Cd2PtZn in P4/mmm by DFT (PBEsol) -> volume 17.3 Å³ per atom
MgO8Ti4 in R-3m, (0001)-plane biaxial strain: +1% by DFT (PBEsol) -> volume 11.2 Å³ per atom
Ba2O6TiZr in Amm2 by PET-OMat-S (machine-learned potential) -> volume 14.5 Å³ per atom
O3ScY in R3c, -2.25% [0001] uniaxial strain by DFT (r2SCAN) -> mean transverse strain 0.476 %
orthorhombic MgSiN2 in Pna21, +2% biaxial strain in the (010) plane by DFT (PBEsol) -> volume 10.9 Å³ per atom
HfPt2S8Ti in C2/m by TASK -> calculated band gap 0.70 eV
MgScTe2I in I-4m2 by PET-MAD-S 1.6+D3(BJ) (machine-learned potential) -> energy of formation -1.10 eV per atom
Sn2VSe6, sheet, +0.75% biaxial strain in its plane by DFT (LDA) -> calculated band gap 0.00 eV